HSE06 gives L12 Ru3Nb an atomic volume of 14.2 Å^3/atom.
PET-OMAD-S (machine-learned potential) predicts that InAl3As4 in Pm (remark: without LO-TO splitting) has a highest Γ-point phonon frequency of 356 1/cm.
PBEsol gives Tl2VF4 in I4/mmm, no. 139 a net spin moment of 0.40 μB/atom.
r²SCAN+D3(BJ) gives ordered Zr2PSe0.5S1.5 in Pm, no. 6 a near-Fermi-level density of states (DOS, window half-width ≈ 0.4 eV) of 0.317 states/eV per atom, a maximum zone-centre vibrational frequency of the computational cell of 390.1 1/cm and a Zr2PS2–Zr2PSe2 mixing energy (R-3m endmembers as reference) of 0.841 meV per atom.